Simulation summary

We ran GGA-PBEsol on Ru5Ni (Cmmm) and found that its elastic Debye temperature is 545.7 K.

When Zn2SnGeN4 (Pmn21) (biaxial ε∥ = +2.25%, (010) plane) is calculated with HSE, the computed smallest direct gap is 1.823 eV, the energy relative to the unstrained cell is 12.58 meV/atom and the mean in-plane stress, positive in tension is 7.207 GPa.

When Pt2CuAl (P2/m) (ε_[001] = +2%, uniaxial) is calculated with v2-sregTM, the density of states within about 0.2 eV of the Fermi level is 0.472 states/eV per atom and the mean Fermi velocity is 5.220 10⁵ m/s.

When K2CaCl4 (I4/mmm) (fixed K2CaBr4 cell) is calculated with HSE, the computed band gap is 5.61 eV.

When BaSrAl4O8 (P-31m) is calculated with rigid-ion Morse (force field), the volume is 13.0 Å³ per atom.

We ran r²SCAN on MnSn4 (Fmmm) and found that its density of states within about 0.4 eV of the Fermi level is 0.487 states/eV per atom and its largest spin moment on one atom is 3.475 μB.

When beta-HgS (F-43m) (+1.2% uniaxial strain along [110]) is calculated with HLE16, the median energy of the optical transitions is 3.812 eV.

We ran HSE on UAuCu4 (F-43m) (ε_[001] = +2.4%, uniaxial) (remark: not the ground state) and found that its computed band gap is 0.00 eV. In experiments on unstrained UAuCu4 (AuBe5 type, F-43m), the band gap is 0 eV (a metal, no gap).

We ran SOGGA11 on PtNb2S4Se2 (C2/m) (biaxial ε∥ = +1.2%, (010) plane) and found that its density of states within about 0.2 eV of the Fermi level is 0.181 states/eV per atom.

We ran r²SCAN+D3(BJ) on Sn6H16O4P2 (P-1) and found that its hole mass (harmonic mean over directions) is 1.365 m_e.

When In3Ga3N3PAs2 (P1) is calculated with r²SCAN, the density of states within about 0.4 eV of the Fermi level is 0.140 states/eV per atom.

When C5H4Br2OS2 (C2/c) is calculated with vdW-DF-cx, the hole mass (harmonic mean over directions) is 1.187 m_e.

When Zr3TiC2Ge2 (P3m1) is calculated with HISS+SOC, the computed band gap is 0.00 eV.

When CaVO2H (P4/mmm) is calculated with HSE, the largest spin moment on one atom is 1.741 μB.

We ran rVV10 on LiTiRhPb (F-43m) (fixed LiZrRhPb cell) and found that its Poisson's ratio (Hill average) is 0.356, its longitudinal speed of sound in a polycrystal is 3.568 km/s, its transverse speed of sound in a polycrystal is 1.688 km/s and its elastic Debye temperature is 215.5 K.

We ran rev-vdW-DF2 on VSe5 (Cmcm) (spins alternating (001) planes) and found that its volume is 23.7 Å³ per atom.

We ran EAM (force field) on Cu2Ag (I4/mmm) (fixed Pd2Ag cell) and found that its elastic constant C44 is 33.41 GPa, its Poisson's ratio (Hill average) is 0.379, its longitudinal speed of sound in a polycrystal is 3.717 km/s, its transverse speed of sound in a polycrystal is 1.642 km/s and its elastic Debye temperature is 221.7 K.

When Nb2PtAl3 (P63/mmc) is calculated with SevenNet-l3i5 (machine-learned potential), the energy of formation is -0.67 eV per atom.

We ran HSE06+D3(BJ) on Al3Se2S (P3m1) and found that its computed smallest direct gap is 3.152 eV and its hole mass (harmonic mean over directions) is 0.468 m_e.

We ran PET-OMat-S+D3(BJ) (machine-learned potential) on C5H9NO3S (P1) (pressure: 1.5 GPa) and found that its lowest optical phonon at the zone centre (negative if imaginary) is 107.7 cm⁻¹.

When NiCo6Ge (P-6m2) (biaxial ε∥ = +0.75%, (0001) plane) is calculated with r²SCAN, the computed band gap is 0.00 eV.

When Cu4I3Cl (P-43m) (-1.5% biaxial strain in the (001) plane) is calculated with optB88-vdW, the hole mass (harmonic mean over directions) is 0.500 m_e.

When Ba6MgAu (I4/mmm) is calculated with r²SCAN, the density is 4.309 g/cm³, the mean distance to the nearest neighbour is 3.743 Å, the lattice constant a is 5.990 Å, the lattice constant c is 22.45 Å and the mean distance from the Au site to its 8 nearest neighbours is 3.577 Å.

When Hf2TiCrN4 (Pmm2) (biaxial ε∥ = +0.8%, (100) plane) is calculated with DFT-LDA, the density of states within about 0.2 eV of the Fermi level is 0.394 states/eV per atom, the spin polarisation near the Fermi level is -0.87 % and the largest spin moment on one atom is 1.809 μB.